Crystal  Symmetry  System  Theory  Result
MgCd2SnO4  Amm2  -  MACE-MPA-0 (machine-learned potential)  volume per atom 15.5 Å³ per atom
Ge2N2O  Cmc21  -  HSE06@PBE  calculated lowest direct bandgap 4.112 eV
Cd4TeSe3  P-43m  -  PBEsol  arithmetic mean of the Voigt and Reuss shear moduli 14.69 GPa; Hill Young's modulus EH 40.07 GPa; C11 60.52 GPa; C12 43.30 GPa; C44 21.01 GPa
Ag2ZnGeS4  I-4  -1.5% biaxial strain in the (001) plane  LDA  elastic strain energy 2.253 meV atom⁻¹; mean in-plane stress (negative in compression) -1.117 GPa